MACE-MPA-0 (machine-learned potential) gives RuCoNi (P21/m) an E_form of 0.14 eV per atom.
PBEsol predicts that triclinic ZrCdAu6SeS5 (No. 1) has an E_form of -0.28 eV per atom.
LDA gives trigonal Sc2Ge2S5 (No. 164) (remark: doubtful: it includes the strain energy of another functional's geometry) an E_form of -1.25 eV per atom.
PBE gives orthorhombic TiZr2HfO8 (No. 21) an E_form of -3.37 eV per atom.
PBE predicts that GaAlP2 (P3m1) has an E_form of -0.52 eV per atom.
PBEsol+D3(BJ) gives rhombohedral Ga3In2As3Sb2 (No. 160) (remark: doubtful: it includes the strain energy of another functional's geometry) an E_form of -0.08 eV per atom.
PET-OMat-S+D3(BJ) (machine-learned potential) gives TaP2 (C2/m) an E_form of -0.71 eV per atom.
PBE gives triclinic InAlSc2Ga4O12 (No. 1) (remark: doubtful: it includes the strain energy of another functional's geometry) an E_form of -2.31 eV per atom.
Measurements on MgGeO3 (phase not stated) find a formation enthalpy of -1208.3 kJ/mol, or -2.5046 eV/atom (298 K). PBEsol predicts that monoclinic magnesium metagermanate (MgGeO3) (No. 8) has an E_form of -2.05 eV per atom.
PBE predicts that monoclinic Pd3Sb4 (No. 12) (remark: doubtful: it includes the strain energy of another functional's geometry) has an E_form of -0.31 eV per atom.
PBEsol predicts that monoclinic Zr2W3Si4 (No. 12) has an E_form of -0.11 eV per atom.
LDA gives rhombohedral NbTi3N4 (No. 166) an E_form of -2.00 eV per atom.
PBE gives BiSbSTe2 (R3m) (remark: doubtful: it includes the strain energy of another functional's geometry) an E_form of -0.18 eV per atom.
LDA gives orthorhombic NbTa2TiC4 (No. 65) an E_form of -0.76 eV per atom.
rVV10 predicts that a nanosheet of BiAsSeTe2 (remark: doubtful: it includes the strain energy of another functional's geometry) has an E_form of -0.03 eV per atom.
MS2 predicts that orthorhombic HgYCsS3 (No. 63) (remark: doubtful: it includes the strain energy of another functional's geometry) has an E_form of -1.46 eV per atom.
PET-OMat-S (machine-learned potential) predicts that orthorhombic SnGaCa2 (No. 38) has an E_form of -0.58 eV per atom.
r2SCAN predicts that orthorhombic Pd2AgLi3H4 (No. 38) has an E_form of -0.34 eV per atom.
RPBE predicts that orthorhombic TiTaZr2Si8 (No. 21) (remark: doubtful: it includes the strain energy of another functional's geometry) has an E_form of -0.48 eV per atom.
PBEsol gives rhombohedral AlGaO3 (No. 161) an E_form of -2.52 eV per atom.
SevenNet-0 (machine-learned potential) gives monoclinic GaAlSc2O6 (No. 8) an E_form of -3.02 eV per atom.
PBEsol gives monoclinic V2AgLiCs4O8 (No. 8) an E_form of -2.09 eV per atom.
MACE-MPA-0 (machine-learned potential) predicts that cubic Sn2PbBaO6 (No. 225) has an E_form of -1.92 eV per atom.
PBEsol predicts that orthorhombic In2Sc2YN5 (No. 71) has an E_form of -1.10 eV per atom.
RPBE gives orthorhombic NbTi2N3 (No. 71) (remark: doubtful: it includes the strain energy of another functional's geometry) an E_form of -1.25 eV per atom.
r2SCAN predicts that Sc2InN3 (P21/m) (remark: doubtful: it includes the strain energy of another functional's geometry) has an E_form of -1.41 eV per atom.
SevenNet-0+D3(BJ) (machine-learned potential) predicts that MgGeAs2 (I-42d) has an E_form of -0.25 eV per atom.
LDA gives SnMoS4 (Cm) an E_form of -0.59 eV per atom.
PBE gives ilmenite sodium metaantimonate (No. 148) an E_form of -1.65 eV per atom.
PET-OMAD-S (machine-learned potential) predicts that monoclinic Cu6Pt (No. 12) has an E_form of -0.06 eV per atom.
LDA gives SnPbSeTe (P4/nmm) an E_form of -0.44 eV per atom.
PBE gives trigonal In2CO (No. 156) an E_form of -0.07 eV per atom.